compound	space group	system	method	calculated band gap [eV]
MgScTi$_{4}$Ni$_{6}$	I4/mmm	-2.4% uniaxial strain along [110], other dimensions held	r2SCAN meta-GGA	0.00
BaCaBiBr	R-3m	-3% uniaxial strain along [1-100]	HSE06 hybrid DFT	2.35